Calculated properties

r²SCAN run on cubic IrCd3O6 (space group Ia-3) finished: ρ = 7.86 g cm⁻³, energy relative to competing phases = 52 meV atom⁻¹, cohesive energy (E_coh) = 3.76 eV atom⁻¹